Compound	Space group	Case	Theory	Volume [Å³ per atom]
NbReS2Se2	#187	uniaxial [1-100] strain of -1%	rev-vdW-DF2	19.7
Al2Cd	I4/mmm	-	GGA-PBE	18.9
SbGaS3	#161	under an applied pressure of 0.5 GPa	GGA-PBEsol	21.4
ordered Si0.5Ge0.5O2	#4	ε_biax = +1.5% in the (001) plane	CHGNet 0.3.0 (machine-learned potential)	16.4